Calculated properties

Compound & Symmetry & Functional & Wavenumber of the lowest-lying optical phonon at the Brillouin zone centre (negative if imaginary) [cm-1] \\
\hline
GaAlPBi & Pmm2 & PET-MAD-S 1.6 (machine-learned potential) & 69.26 \\